When BaNi3 (R-3m) is calculated with BEEF-vdW, the density of states N(E) averaged over approximately E_F ± 0.2 eV is 0.952 states/eV per atom and the average v_F is 2.747 10⁵ m/s.